DFT results

Q: What does r2SCAN+rVV10//rev-vdW-DF2 give for the reaction CH3C(CH3)CH3* → CH3C(CH2)CH3* + H* on Ru(10-11) (remark: the same calculation in rev-vdW-DF2 missed its lab check)?
A: The activation barrier from the adsorbed reactant is 0.01 eV.

Q: What does rev-vdW-DF2 give for the reaction Mo(CH2CHCH2)Cp(CO)2* → Mo(CH2CHCH2)(CO)2* + (Cp)* on Mo(110) precovered with 2.9 CH2CHCH2 per nm² (surface cell area 1.75 nm²) (remark: this method missed its lab check on clean surfaces' barriers; the layer rearranges into a higher form than its reference, and a lower one may exist; an adsorbed state may be short-lived; the search may have missed a lower arrangement of the layer; a lower path may have been missed; only an estimate, as no saddle converged; DFT didn't follow the whole path)?
A: The activation barrier from the adsorbed reactant is 2.93 eV.